First-principles data

* YAlCO [P63mc], neutral C vacancy, 32-atom cell: AM05 (remark: doubtful) net spin moment of the cell 0.123 μB, largest spin moment on one atom 0.019 μB
* Pd12Sn3Ti [P4/mmm], neutral tin on the palladium site (Sn_{Pd}) (site 5 of 5), 32-atom cell, from the pure elements: r2SCAN meta-GGA formation energy 1.11 eV
* LuO3V perovskite(100), 11.1 Å film: vdW-DF2 magnetic moment 0.40 μB per atom
* CuFeSb [P4/nmm]: DFT (PBEsol) bulk modulus 117 GPa
* Na2PtS2 [Immm], (010) surface, 6.6 Å film: rev-vdW-DF2 electron affinity 3.43 eV
* Al3CoPd2 [P4/mmm], gold substitutional on cobalt (Au_{Co}), 1 in 4: HSE06 hybrid DFT density of states within about 0.4 eV of the Fermi level 0.239 states/eV per atom, spin polarisation near the Fermi level -13.05 %, largest spin moment on one atom 1.713 μB
* HfNi2Si2 [P4/nmm]: MS-PBEl density of states within about 0.4 eV of the Fermi level 0.441 states/eV per atom
* Mo2Ti3Zn, (101) slab, about 9 Å thick ({310} on the underlying cubic axes), with Nb for the outermost Ti: vdW-DF-cx work function 3.23 eV
* Cd5HgSe6 [R3], antimony substitutional on selenium (Sb_{Se}) (site 3 of 4), 1 in 12: DFT (PBEsol) calculated gap between filled and empty levels 0.000 eV
* CuPtSb [F-43m], neutral Cu vacancy, 24-atom cell, from the pure elements: r²SCAN+SOC formation energy 0.27 eV
* AgAuBaMg [R3m], neutral magnesium on the gold site (Mg_{Au}), 32-atom cell, from the pure elements: DFT (PBEsol) formation energy 1.40 eV
* Mg6PtRh2 [P-3m1], iridium substitutional on platinum (Ir_{Pt}), 1 in 4: r2SCAN meta-GGA density of states within about 0.4 eV of the Fermi level 0.290 states/eV per atom
* GeInTe3(010) [P21/m], 8.5 Å film: r2SCAN meta-GGA work function 5.22 eV
* BaLa2S4 [Cmcm], neutral sulfur vacancy defect (Vac_{S}) (next to 3 La), 28-atom cell: r2SCAN meta-GGA mean outward shift of the defect site's first shell of neighbours 0.116 Å, largest shift of a host atom 0.179 Å
* Ca2Ga4Ir3Zn [P-4m2], mercury substitutional on gallium (Hg_{Ga}) (site 2 of 3), 1 in 16: SG4 (remark: doubtful: it includes the strain energy of another functional's geometry) substitution energy 1.73 eV
* CaGa2P2O7 [R32]: DFT (PBEsol) volume 14.7 Å³ per atom